DFT results

We ran r²SCAN on B5N3As2 (Cm) (+2% biaxial strain in the (001) plane) and found that its ΔE vs. the undeformed cell is 10.30 meV atom⁻¹ and its ⟨σ_∥⟩ (tension positive) is 9.347 GPa.

We ran PET-MAD-S 1.6 (machine-learned potential) on Pd10InHgSe2 (No. 139) (biaxially strained by +2% in the (001) plane, cell otherwise fixed) and found that its ΔE vs. the undeformed cell is 10.81 meV atom⁻¹ and its ⟨σ_∥⟩ (tension positive) is 5.008 GPa.

We ran EAM (force field) on Fe2Ni (No. 164) (biaxially strained by -3% in the (11-20) plane, cell otherwise fixed) and found that its ΔE vs. the undeformed cell is 27.75 meV atom⁻¹ and its ⟨σ_∥⟩ (tension positive) is -14.75 GPa.

When YPd2Al (No. 194) (under biaxial strain of +2% in the (0001) plane) is calculated with r2SCAN+D3(BJ) (remark: doubtful), the ΔE vs. the undeformed cell is 8.677 meV atom⁻¹.

When TiSe (No. 62) (under uniaxial strain of -1.6% in the [001] direction) is calculated with PET-OMat-S (machine-learned potential), the ΔE vs. the undeformed cell is 1.703 meV atom⁻¹ and the σ (uniaxial, tension positive) is -1.863 GPa.

We ran HSE06 on Ti3Al (P63/mmc) (+5.4% shear strain between [1-100] and [0001]) (remark: doubtful: the cells may be in different spin or electronic states, so their differences needn't come from the stated change) and found that its ΔE vs. the undeformed cell is 9.985 meV atom⁻¹.

When CuAu-type NbIr (under uniaxial strain of -1% in the [001] direction) is calculated with PBEsol (remark: doubtful), the ΔE vs. the undeformed cell is 1.731 meV atom⁻¹.

We ran GFN1-xTB (tight binding) on CV2 (No. 164) (biaxially strained by +2% in the (11-20) plane, cell otherwise fixed) and found that its ΔE vs. the undeformed cell is 13.64 meV atom⁻¹ and its ⟨σ_∥⟩ (tension positive) is 5.366 GPa.